Compound; Symmetry; System; Theory; Remark; Result
IGZO; R3m, no. 160; Pb_In, 1/4 substitution; AM05; doubtful: it includes the strain energy of another functional's geometry; ΔE_sub 2.2 eV
Br4 Cl2 Mn1 Tl2; I4/mmm, no. 139; -; GW (G0W0@r2SCAN); -; theoretical energy band gap 1.9 eV